1. Co₅Ag₃ in P3m1, No. 156, magnetic ordering: ferromagnetic: vdW-DF (remark: doubtful: it includes the strain energy of another functional's geometry) E_form 0.37 eV per atom
2. PbGe₃ in P4̄m2, No. 115: SCAN (remark: doubtful: it includes the strain energy of another functional's geometry) E_form 0.13 eV per atom
3. Sn5Si2C7 in R3m: TM (remark: doubtful: it includes the strain energy of another functional's geometry) E_form 0.66 eV per atom
4. TaNb₃N₄ in C2/c, No. 15: PET-OMat-S (machine-learned potential) E_form -1.08 eV per atom
5. Sc₅In₂N₇ in C2/m, No. 12, C2/m site ordering, fraction of unlike pairs = 48%: vdW-DF-cx E_form -1.73 eV per atom
6. Ni₅AgP in P4/mmm, No. 123: DFT (r2SCAN) E_form -0.10 eV per atom
7. BaEr₂PdO₅ in Immm, No. 71: DFT (r2SCAN) (remark: doubtful) E_form -2.71 eV per atom
8. CoCu₃Sn₄ in P4/mmm, No. 123: N12 (remark: doubtful: it includes the strain energy of another functional's geometry) E_form 0.02 eV per atom
9. SrLaLiSTe2 in Cmcm: DFT (r2SCAN) E_form -1.89 eV per atom
10. K₂TeBr₄I₂ in C2/m, No. 12: PET-MAD-S 1.6+D3(BJ) (machine-learned potential) E_form -1.28 eV per atom
11. TiTa₅Al₂ in P4̄m2, No. 115: AM05 E_form -0.12 eV per atom
12. Nb4P5 in I4/m: MACE-MPA-0 (machine-learned potential) E_form -0.59 eV per atom
13. Cd₃Hg₂SSe₄ in R3m, No. 160: DFT (LDA) (remark: doubtful: it includes the strain energy of another functional's geometry) E_form -0.42 eV per atom
14. Y₂Pt₄In₃ in P3̄m1, No. 164: r2SCAN+rVV10 (remark: doubtful: it includes the strain energy of another functional's geometry) E_form -0.87 eV per atom
15. DyCu₂Ga₂ in I4/mmm, No. 139: PET-OMat-S (machine-learned potential) E_form -0.41 eV per atom
16. TaAg3 in Pm-3m: rev-vdW-DF2 (remark: doubtful: it includes the strain energy of another functional's geometry) E_form 0.64 eV per atom
17. V6Cr5Tl in Immm: DFT (r2SCAN) E_form 0.19 eV per atom
18. Y₃Os₂Au in P4/mmm, No. 123: DFT-PBEsol E_form -0.34 eV per atom
19. TaRu₄Al₃ in P4/mmm, No. 123: DFT (r2SCAN) E_form -0.79 eV per atom
20. Ge₄SeSTe₂ in I4̄, No. 82: SevenNet-l3i5 (machine-learned potential) E_form 0.02 eV per atom
21. CaHf₂Pt₃ in P4/mmm, No. 123: DFT-PBEsol E_form -1.00 eV per atom
22. RhPtNiGa in F4̄3m, No. 216: PET-OMat-S (machine-learned potential) E_form -0.36 eV per atom
23. La₅InSe₄ in I4/m, No. 87: DFT (r2SCAN) E_form -1.93 eV per atom
24. tetragonal LiYO₂: DFT-PBEsol E_form -3.02 eV per atom